Simulation summary

formula  system  functional  remark  ground-state q$_{Bader}$(Pt) [e]  atoms-in-molecules (AIM) charge on Pt with the core vacancy present and its charge counted [e]  initial-state ΔBE(Pt 4f7/2) range across like atoms (max − min) [eV]
bare Pt(111) slab  surface Pt atom (bonded to 9 Pt, and to C of the adsorbate; 0.1 Å above the adsorbate-free surface's top heavy atom; one of 5 alike) beside the adsorbed product of the step W(CO)5* → W(CO)4* + CO* (earlier: W(CO)6 dissociates at its bond to CO), adsorbed at an areal density of 0.94/nm²  r2SCAN on r2SCAN+rVV10 geometries  the program warned about the relaxation's electronic state; the product may have lower forms  0.05  0.10  0.11